Calculated properties

crystal & space group & method & formation energy per atom [eV/atom] \\
\hline
Na2SnWO6 & R-3 & DFT-PBEsol & -2.02 \\